amorphous SiO2 with 4.1×10¹⁴ OH/cm², reaction Si(OH)(OtBu)3 → C12H27O4Si* + H* (by O-H scission, and then H2O leaves to the gas; Si(OH)(OtBu)3 = tris(tert-butoxy)(hydroxy)silane) at a full inhibitor layer of (dimethylamino)trimethylsilane (bound by SiMe3(NMe2) + H* → SiC3H9* + C2H7N; 2.8 per nm²), at a gas pressure of 10 Pa, in a 1.45 nm² simulation cell by transition-state theory on rev-vdW-DF2//r²SCAN+rVV10 (remark: not checked against measurements; a higher saddle may lie on the way; an unconfirmed saddle; one patch of a glass that a learned potential made; the slab has a lower form; with estimated vibrations) => log10(net TOF / s⁻¹) at 150 °C, without competing reactions -33.5, log10(net TOF / s⁻¹) at 250 °C, without competing reactions -27.8, log10(net TOF / s⁻¹) at 350 °C, without competing reactions -23.9
bare tungsten(110), reaction Hf(NMe2)4 → C8H23HfN4* + H* (by C-H scission; Hf(NMe2)4 = tetrakis(dimethylamido)hafnium) at a full inhibitor layer of butyltrihydroxysilane (bound by Si(nBu)(OH)3 → SiC4H11O3* + ½ H2; 5.4 per nm²), at a gas pressure of 10 Pa, in a 1.48 nm² simulation cell by transition-state theory on rev-vdW-DF2//r²SCAN+rVV10 (remark: not checked against measurements; from a constrained structure, not a true saddle; includes a rearrangement of the surface; other bonds change too; the final products' energy is unknown; the inhibitors move aside, over an unknown barrier; with estimated vibrations) => log10(net TOF / s⁻¹) at 150 °C, without competing reactions -102.6, log10(net TOF / s⁻¹) at 250 °C, without competing reactions -84.3, log10(net TOF / s⁻¹) at 350 °C, without competing reactions -71.8
bare copper(100), bis(ethylcyclopentadienyl)ruthenium adsorbed on a full inhibitor layer of aniline (bound by aniline → C6H6N* + ½ H2; 3.9 per nm²), less one molecule per cell,, at a gas pressure of 10 Pa, in a 1.01 nm² simulation cell by transition-state theory on rev-vdW-DF2//r²SCAN+rVV10 (remark: not checked against measurements; crowded by its periodic images; with estimated vibrations) => lg θeq for molecular adsorption at 250 °C, with no reactions considered -7.6
distorted cubic TaN(100), bare, butanal adsorbed, at a gas pressure of 10 Pa, in a 1.54 nm² simulation cell by transition-state theory on optB88-vdW//r²SCAN+rVV10 (remark: not checked against measurements; a bond of the adsorbed molecule is much longer than in the gas; its electronic state is in doubt; the ideal slab's distortion is peculiar to this cell) => lg θeq for molecular adsorption at 250 °C, with no reactions considered 0.0
disordered RuO2 layer on Ru(0001), with 3.8 OH per nm² (a model of ruthenium's native oxide), inhibitor layer of 3-hexyne (bound by hexyne → C6H10*), 1.57 nm² of surface per supercell by r²SCAN+rVV10 (remark: this method missed its lab check on layers' densities and losses; one more molecule would fit; one patch of a glass that a learned potential made) => saturation uptake per unit area, until sites run out or further molecules gain over 0.5 eV less than the first 0.6 molecules per nm²
bare TiN(100), reaction Ru(tmm)(CO)3 → Ru(tmm)(CO)2* + CO* (Ru(tmm)(CO)3 = tricarbonyl(trimethylenemethane)ruthenium) at a full inhibitor layer of butanoic acid (bound by nPrCOOH → C4H7O2* + ½ H2; 5.6 per nm²), less one molecule per cell,, 1.78 nm² cell, gas at 10 Pa by transition-state theory on optB88-vdW//r²SCAN+rVV10 (remark: not checked against measurements; a higher saddle may lie on the way; from a constrained structure, not a true saddle; its electronic state is in doubt; with estimated vibrations) => activation energy for reaction out of the adsorbed state from the Arrhenius equation at 250 °C 2.52 eV, log10(k/s⁻¹) from the adsorbed state at 250 °C -13.0, log10 of the backward rate constant (s⁻¹) at 250 °C -4.8
amorphous HfO2 with 6.7×10¹⁴ OH/cm², reaction [C6H6N]* + HfCp(OMe)3 → OMe* + [C6H6N]Hf(C5H5)(OMe)2 (HfCp(OMe)3 = (cyclopentadienyl)trimethoxohafnium) at a full inhibitor layer of aniline (bound by aniline + OH* → C6H6N* + H2O; 4.2 per nm²), less one molecule per cell,, 1.19 nm² of surface per supercell by HSE06-D3(BJ)//r²SCAN+rVV10 (remark: not checked against measurements; from a constrained structure, not a true saddle; one patch of a glass that a learned potential made; the products lie above the transition state) => transition-state level, with the zero of energy at the separated reactants 0.05 eV
Si0.5Ge0.5(100) terminated with OH on the Si atom and H on the Ge atom of every dimer, on alternate sides of the row, reaction O-[C3H9Si]* + HfCl4 → O-HfCl3* + [C3H9Si]Cl at a full inhibitor layer of (dimethylamino)trimethylsilane (bound by SiMe3(NMe2) + H* → SiC3H9* + C2H7N; 3.3 per nm²), less one molecule per cell,, at a gas pressure of 10 Pa, in a 1.22 nm² simulation cell by transition-state theory on r²SCAN+rVV10 (remark: not checked against measurements; one random arrangement of the alloy; with estimated vibrations) => log10 of the forward prefactor in s⁻¹ at 250 °C, with the adsorbed state as the initial state 13.1, log10(k/s⁻¹) from the adsorbed state at 250 °C -9.3
bare ruthenium(0001), reaction CCTBA → C12H9Co2O6* + H* (by C-H scission; CCTBA = dicobalt hexacarbonyl tert-butylacetylene) at a full inhibitor layer of butanethiol (bound by BuSH → C4H9S* + ½ H2; 5.7 per nm²), less one molecule per cell,, 1.57 nm² of surface per supercell by r²SCAN+rVV10 (remark: not checked against measurements) => energy of the adsorbed products relative to the separated reactants 1.34 eV
amorphous MoO3 with 4.1 OH/nm² (model of the native oxide on Mo), MoO2Cl2 adsorbed on a full inhibitor layer of bis(dimethylamino)dimethylsilane (bound by SiMe2(NMe2)2 + H* → SiC4H12N* + C2H7N; 2.0 per nm²), less one molecule per cell,, 1.46 nm² of surface per supercell by transition-state theory on HSE06-D3(BJ)//r²SCAN+rVV10 (remark: not checked against measurements; one patch of a glass that a learned potential made; with estimated vibrations) => Ea(molecular desorption, 400 °C) in the Arrhenius rate law 0.69 eV, log10 of the first-order rate constant for molecular desorption in s⁻¹ at 250 °C 9.8, log10 of the first-order rate constant for molecular desorption in s⁻¹ at 400 °C 11.3, log10 of the first-order rate constant for molecular desorption in s⁻¹ at 550 °C 12.2
amorphous TiO2 with 4.1×10¹⁴ OH/cm², reaction [C5H7O2]* + TiCl4 → Cl* + [C5H7O2]TiCl3* at a full inhibitor layer of acetylacetone (enol) (bound by Hacac + OH* → C5H7O2* + H2O; 2.0 per nm²), less one molecule per cell,, at a gas pressure of 10 Pa, in a 1.46 nm² simulation cell by transition-state theory on optB88-vdW//r²SCAN+rVV10 (remark: not checked against measurements; from a constrained structure, not a true saddle; one patch of a glass that a learned potential made; with estimated vibrations) => log10(k/s⁻¹) from the adsorbed state at 250 °C 6.6
clean (001) surface of C54-TiSi2, reaction C2H5O* → C2H5* + O* at a full inhibitor layer of ethanol (bound by EtOH → C2H5O* + H*; 5.1 per nm²), 1.57 nm² of surface per supercell by r²SCAN+rVV10 (remark: this method missed its lab check on layers' densities and losses; other bonds change too; the products may lie far above their lowest places; the slab has a lower form) => reaction energy to the adsorbed products 0.13 eV
amorphous Al2O3 with 7.2×10¹⁴ OH/cm², H2O adsorbed on a full inhibitor layer of butylphosphonic acid (bound by BuPO3H2 + OH* → PC4H10O3* + H2O; 5.4 per nm²), at a gas pressure of 10 Pa, in a 1.11 nm² simulation cell by transition-state theory on HSE06-D3(BJ)//r²SCAN+rVV10 (remark: r2SCAN+rVV10 missed its lab check on layers' densities and losses; one patch of a glass that a learned potential made; the reference surface relaxed to a lower form; the slab has a lower form) => lg θeq for molecular adsorption at 250 °C, with no reactions considered -8.9
amorphous Si3N4 with 4.3 NH2 and 4.3 NH per nm², carrying the product of N-H* + Ru(EtCp)(NC4H4) → N-Ru(EtCp)* + pyrrole, reaction Ru(EtCp)* + H2 → RuH(EtCp)* + H* (with that H on an atom that held the fragment), 1.16 nm² of surface per supercell by HSE06-D3(BJ)//r²SCAN+rVV10 (remark: not checked against measurements; a higher saddle may lie on the way; a lower path may exist; its edge-sharing tetrahedra may be unusually reactive; one patch of a glass that a learned potential made; the precursor's own reaction is doubtful; the slab has a lower form) => Ea from the adsorbed state 0.92 eV, transition-state level, with the zero of energy at the separated reactants 0.79 eV
hydroxylated monoclinic ZrO2(-111), with 4.5 bridging OH per nm², carrying the product of Ru(C6H6)(chd) → Ru(C6H6)* + chd, H2 adsorbed, 1.33 nm² of surface per supercell by r²SCAN+rVV10 => supercell dipole moment change due to adsorption, positive when the positive end points to the vacuum 0.04 e Å, zero-point energy correction to the adsorption energy 0.10 eV, ΔS_ads (harmonic, 250 °C, 1 bar) -96 J/(mol K)
bare molybdenum(110), reaction MoO2Cl2 → MoOCl2* + O* at a full inhibitor layer of hexanethiol (bound by HexSH → C6H13S* + ½ H2; 5.9 per nm²), less one molecule per cell,, 1.54 nm² of surface per supercell by rev-vdW-DF2//r²SCAN+rVV10 (remark: not checked against measurements; the inhibitors move aside, over an unknown barrier; the reference layer relaxed to a lower form; the top may be a constrained point on the way into the layer) => transition-state level, with the zero of energy at the separated reactants -0.11 eV, ETS(inhibited) − ETS(uninhibited), each at its best site 4.54 eV
wurtzite ZnO(0001) surface hydroxylated with 5.6 OH/nm² at bridging sites, reaction MoCl5 → MoCl4* + Cl* at a full inhibitor layer of aniline (bound by aniline + OH* → C6H6N* + H2O; 4.9 per nm²), less one molecule per cell,, 1.44 nm² of surface per supercell by HSE06-D3(BJ)//r²SCAN+rVV10 (remark: not checked against measurements; the inhibitors move aside, over an unknown barrier; the polar slab has an unscreened field; the top may be a constrained point on the way into the layer; the top of the way in, as none of the reaction's own was located) => transition-state level, with the zero of energy at the separated reactants -1.05 eV, ETS(inhibited) − ETS(uninhibited), each at its best site 3.65 eV
Ge(100)-(2×1), with one H on each dimer atom, reaction Ge-H* + aniline → Ge-NHPh* + H2, 1.28 nm² cell by HSE06-D3(BJ)//r²SCAN+rVV10 (remark: not checked against measurements) => energy of the adsorbed products relative to the separated reactants -0.13 eV, reaction energy to the fully separated products, referenced to the separated reactants -0.05 eV, energy required to desorb the gaseous product 0.08 eV
amorphous WO3 with 4.1 OH per nm² (a model of tungsten's native oxide), carrying the product of O-H* + Ru(dmbd)(CO)3 → O-Ru(CO)3(dmbd·H)*, reaction Ru(CO)3(dmbd·H)* + H2 → RuH(CO)3* + dmbd·H2, 1.46 nm² of surface per supercell by r²SCAN+rVV10 (remark: one patch of a glass that a learned potential made) => r(Ru–H) for the bond formed, product structure 1.62 Å
bare Ir(111), MoO2Cl2 adsorbed on a full inhibitor layer of aniline (bound by aniline → aniline*; 1.3 per nm²), 1.59 nm² cell by transition-state theory on rev-vdW-DF2//r²SCAN+rVV10 (remark: not checked against measurements; with estimated vibrations) => Ea(molecular desorption, 400 °C) in the Arrhenius rate law 2.22 eV, log10 of the first-order rate constant for molecular desorption in s⁻¹ at 250 °C -3.5, log10 of the first-order rate constant for molecular desorption in s⁻¹ at 400 °C 1.3, log10 of the first-order rate constant for molecular desorption in s⁻¹ at 550 °C 4.3